We ran HSE06 on r2SCAN geometries on a Ga atom (bonded to 5 O; 2.71 Å from the defect) at an O vacancy holding two H (charge +2; as one H on metal and a hydroxyl; the missing O was bonded to 3 Ga; nearest metals Ga at 1.9 Å, Ga at 2.3 Å, Ga at 2.5 Å, Ga at 2.7 Å and Ga at 2.9 Å) in Ga2O3 in the amorphous phase (remark: such values missed their lab check; a learned potential made the glass) and found that its quadrupole coupling C_Q of ⁷¹Ga is 21.5 MHz.
We ran LAK on r2SCAN geometries on a Ga atom (with a share of the trapped electrons; neighbours O at 1.91, 1.92, 2.10 and 2.17 Å; nearest metal Ga at 2.40 Å; 4.66 Å from the defect) at interstitial H (charge -1; as a hydroxyl; nearest metals Ga at 2.3 Å, Ga at 2.4 Å, Ga at 2.4 Å, Zn at 2.7 Å and Ga at 3.1 Å) in amorphous Ga-Zn oxide (Ga:Zn = 5:1) (remark: such values missed their lab check; a learned potential made the glass; metals trap two of the electrons; includes a lasting rearrangement of the glass) and found that its quadrupole coupling C_Q of ⁷¹Ga is -32.5 MHz and its field-gradient asymmetry η is 0.27.
When a Ga atom (neighbours O at 1.80, 1.84, 1.84 and 1.85 Å; nearest metal Ga at 2.90 Å; 2.68 Å from the defect) at an O vacancy (charge +2; the missing O was bonded to 3 Ga; nearest metals Ga at 2.1 Å, Ga at 2.3 Å, Ga at 2.7 Å, Ga at 2.7 Å and Ga at 3.8 Å) in a-InGaO (In:Ga = 1:5) is calculated with LAK on r2SCAN geometries (remark: such values missed their lab check; a learned potential made the glass), the quadrupole coupling C_Q of ⁷¹Ga is 20.7 MHz and the field-gradient asymmetry η is 0.67.
We ran LAK on r2SCAN geometries on a Ga atom (bonded to 4 O; 2.79 Å from the defect) at interstitial H (charge -1; as H on metal; nearest metals Ga at 1.6 Å, Zn at 1.8 Å, Ga at 2.8 Å, Ga at 2.9 Å and In at 3.1 Å) in amorphous 1:4:1 indium-gallium-zinc oxide (remark: such values missed their lab check; a learned potential made the glass; usually not the lowest form at this charge; includes a lasting rearrangement of the glass) and found that its quadrupole coupling C_Q of ⁷¹Ga is 17.3 MHz.
When a Ga atom (bonded to 4 O; 3.03 Å from the defect) at an O vacancy holding two H (charge 0; as two H on metals; the missing O was bonded to 1 In, 1 Ga and 1 Zn; nearest metals Ga at 1.8 Å, Zn at 1.9 Å, In at 2.2 Å, Ga at 3.2 Å and Ga at 3.5 Å) in amorphous 3:2:1 indium-gallium-zinc oxide is calculated with r²SCAN (remark: such values missed their lab check; a learned potential made the glass), the quadrupole coupling C_Q of ⁷¹Ga is 21.1 MHz and the field-gradient asymmetry η is 0.34.
We ran r²SCAN on a Ga atom (bonded to 5 O; 3.72 Å from the defect) at interstitial H (charge -1; as a hydroxyl; nearest metals Zn at 2.5 Å, In at 2.6 Å, In at 2.7 Å, In at 2.7 Å and In at 2.7 Å) in amorphous InGaZnO4 (cooled at 3 K/ps) (remark: such values missed their lab check; a learned potential made the glass; metals trap two of the electrons, and in HSE06 such forms are almost never as stable as charge +1; includes a lasting rearrangement of the glass) and found that its quadrupole coupling C_Q of ⁷¹Ga is 22.7 MHz and its field-gradient asymmetry η is 0.20.
When a Ga atom (bonded to 5 O at 1.85 to 2.29 Å) in amorphous 2:3:1 indium-gallium-zinc oxide (pristine structure from quench run 8) is calculated with HSE06 on r2SCAN geometries (remark: such values missed their lab check; a learned potential made the glass), the quadrupole coupling C_Q of ⁷¹Ga is 26.7 MHz.
We ran r²SCAN on a Ga atom (bonded to 4 O; to 5 O without the defect; 2.51 Å from the defect) at an O vacancy holding one H (charge -1; as H on metal; the missing O was bonded to 2 In, 1 Ga and 1 Zn; nearest metals Zn at 1.9 Å, In at 2.3 Å, In at 2.3 Å, Ga at 2.5 Å and In at 3.4 Å) in amorphous 1:2:1 indium-gallium-zinc oxide (remark: such values missed their lab check; a learned potential made the glass; it may ionize in a larger cell; metals trap two of the electrons, and in HSE06 such forms are almost never as stable as charge +1) and found that its quadrupole coupling C_Q of ⁷¹Ga is 10.8 MHz and its field-gradient asymmetry η is 0.51.
When a Ga atom (bonded to 5 O; 3.93 Å from the defect) at an O vacancy (charge 0; the missing O was bonded to 4 In; nearest metals In at 1.8 Å, In at 2.1 Å, In at 2.3 Å, In at 2.7 Å and Ga at 3.7 Å) in a-InGaO (In:Ga = 2:1) is calculated with r²SCAN (remark: such values missed their lab check; a learned potential made the glass; the sign means little, as η is near 1), the quadrupole coupling C_Q of ⁷¹Ga is 12.2 MHz and the field-gradient asymmetry η is 0.96.
When a Ga atom (bonded to 4 O; 3.09 Å from the defect) at interstitial H (charge -1; as H on metal; nearest metals Zn at 1.6 Å, Ga at 1.7 Å, Ga at 3.1 Å, Zn at 3.2 Å and Zn at 3.4 Å) in a-GaZnO (Ga:Zn = 1:5) is calculated with r²SCAN (remark: such values missed their lab check; a learned potential made the glass; usually not the lowest form at this charge), the quadrupole coupling C_Q of ⁷¹Ga is 24.2 MHz and the field-gradient asymmetry η is 0.66.
When a Ga atom (bonded to 4 O; 2.88 Å from the defect) at interstitial H (charge -1; as H on metal; nearest metals Ga at 1.6 Å, Ga at 1.8 Å, Ga at 2.9 Å, Ga at 3.1 Å and In at 3.2 Å) in a-InGaO (In:Ga = 1:2) is calculated with r²SCAN (remark: such values missed their lab check; a learned potential made the glass; usually not the lowest form at this charge; includes a lasting rearrangement of the glass; the sign means little, as η is near 1), the quadrupole coupling C_Q of ⁷¹Ga is -7.9 MHz and the field-gradient asymmetry η is 0.95.
When a Ga atom (bonded to 4 O at 1.82 to 1.89 Å) (the higher in coupling of 2 such) in a-GaZnO (Ga:Zn = 1:2) (pristine structure from quench run 7) is calculated with HSE06 on r2SCAN geometries (remark: such values missed their lab check; a learned potential made the glass), the quadrupole coupling C_Q of ⁷¹Ga is 20.6 MHz.
We ran r²SCAN on a Ga atom (bonded to 4 O; 3.87 Å from the defect) at interstitial H (charge +1; as a hydroxyl; nearest metals Zn at 2.3 Å, Ga at 2.4 Å, Zn at 2.5 Å, Ga at 2.7 Å and Ga at 3.2 Å) in a-GaZnO (Ga:Zn = 2:1) (remark: such values missed their lab check; a learned potential made the glass; includes a lasting rearrangement of the glass) and found that its quadrupole coupling C_Q of ⁷¹Ga is 26.2 MHz and its field-gradient asymmetry η is 0.33.
We ran LAK on r2SCAN geometries on a Ga atom (bonded to 5 O; 3.86 Å from the defect) at an O vacancy holding one H (charge -1; as H on metal; the missing O was bonded to 1 In and 3 Zn; nearest metals Zn at 2.0 Å, Zn at 2.2 Å, In at 2.2 Å, Zn at 2.4 Å and Zn at 3.2 Å) in amorphous 2:1:3 indium-gallium-zinc oxide (remark: such values missed their lab check; a learned potential made the glass; it may ionize in a larger cell; metals trap two of the electrons, and in HSE06 such forms are almost never as stable as charge +1) and found that its quadrupole coupling C_Q of ⁷¹Ga is -22.5 MHz.
We ran r²SCAN on a Ga atom (bonded to 4 O at 1.80 to 1.88 Å) in amorphous 5:1:6 indium-gallium-zinc oxide (pristine structure from quench run 5) (remark: such values missed their lab check; a learned potential made the glass) and found that its quadrupole coupling C_Q of ⁷¹Ga is 13.7 MHz and its field-gradient asymmetry η is 0.81.
When a Ga atom (bonded to 4 O; 3.91 Å from the defect) at interstitial H (charge -1; as H on metal; nearest metals Zn at 1.6 Å, Zn at 1.8 Å, Ga at 3.1 Å, Ga at 3.1 Å and Zn at 3.3 Å) in a-GaZnO (Ga:Zn = 1:1) is calculated with r²SCAN (remark: such values missed their lab check; a learned potential made the glass; usually not the lowest form at this charge; the sign means little, as η is near 1), the quadrupole coupling C_Q of ⁷¹Ga is 13.7 MHz and the field-gradient asymmetry η is 0.94.